Calculated properties

With HISS, we obtain for a regular C-C bond with added Cl near the interface of SiO2 on the polar faces of 4H-SiC (model 4) (1.1 Å into the 4H-SiC from interface 1, the Si face, (0001), of 4H-SiC against SiO2) (remark: one site in one model; the passivant doesn't stay bonded at the defect; the defect moves or rebonds away from this site; not checked against measurements) a chlorine binding energy (positive when bound, relative to the free atom) for a charge-conserving reaction at q = 0 of 0.03 eV.

Calculations on a Si dangling bond (backed by two Si and one Ge) with added Cl near the interface of SiO2 on Si0.5Ge0.5(001) strained to Si (in the Si<sub>0.5</sub>Ge<sub>0.5</sub>, 0.8 Å away from interface 2) with HSE06 (remark: one site in one model; the site was built around H, so may be tight; a lower structure may be missing; not checked against measurements) yield a chlorine binding energy (positive when bound, relative to the free atom) for a charge-conserving reaction at q = 0 of 3.29 eV, an energy released on binding a free Cl atom when E<sub>F</sub> lies at the top of the Si<sub>0.5</sub>Ge<sub>0.5</sub> valence band of 3.29 eV, a Cl binding energy E<sub>b</sub> (free-atom reference, positive if bound, E<sub>F</sub> at Si<sub>0.5</sub>Ge<sub>0.5</sub> midgap) of 3.29 eV and an E<sub>bind</sub>(Cl) (isolated-atom reference, exothermic positive, E<sub>F</sub> = E<sub>CBM</sub> of Si<sub>0.5</sub>Ge<sub>0.5</sub>) of 2.96 eV.

Calculations on V_O with added Cl near the a-La<sub>2</sub>O<sub>3</sub>/a-SiO<sub>2</sub> interface (1.8 Å from interface 1 on the amorphous La<sub>2</sub>O<sub>3</sub> side) with r2SCAN (remark: one site in one model; a nearby site is lower; a lower state of another sort isn't counted; includes a wider rearrangement of the stack; not checked against measurements) yield a chlorine binding energy (positive when bound, relative to the free atom) for a charge-conserving reaction at q = +1 of 5.79 eV.

With HISS, we obtain for V_O with added Cl near the a-HfO<sub>2</sub>/a-InGaZnO<sub>4</sub> interface (5.7 Å from interface 1 on the amorphous HfO<sub>2</sub> side) (remark: one site in one model; a lower structure may be missing; the passivant doesn't stay bonded at the defect; includes a wider rearrangement of the stack; its depth differs with its charge; not checked against measurements) a binding energy of Cl relative to a free Cl atom (positive if bound), Fermi level at the VBM of amorphous InGaZnO<sub>4</sub> of 3.25 eV and an E<sub>b</sub>(Cl) at E<sub>F</sub> = midgap of a-InGaZnO<sub>4</sub> (vs. free Cl atom, E<sub>b</sub> > 0 means bound) of 1.47 eV.

With HISS, we obtain for an undercoordinated C site (three Si neighbors, one dangling bond) to which Cl has been added near the boundary between Al<sub>2</sub>O<sub>3</sub> and 4H-SiC(0001) (1.0 Å inside 4H-SiC from interface 2, Al<sub>2</sub>O<sub>3</sub>/4H-SiC on the (000-1) C face) (remark: one site in one model; the site was built around H, so may be tight; a lower structure may be missing; includes a wider rearrangement of the stack; not checked against measurements) a chlorine binding energy (positive when bound, relative to the free atom) for a charge-conserving reaction at q = 0 of 2.44 eV and an energy released on capture of an isolated chlorine atom from vacuum (E<sub>F</sub> − E<sub>V</sub> = 0 in 4H-SiC) of 2.44 eV.

Calculations on an S vacancy with added Cl near the interface of amorphous Al2O3 on monolayer MoS2 (1.5 Å into the monolayer MoS2 from interface 1) with HISS (remark: one site in one model; a broken-symmetry spin state; not checked against measurements) yield a chlorine binding energy (positive when bound, relative to the free atom) for a charge-conserving reaction at q = -1 of 2.48 eV and a chlorine binding energy (positive when bound, relative to the free atom) for a charge-conserving reaction at q = -2 of 2.05 eV.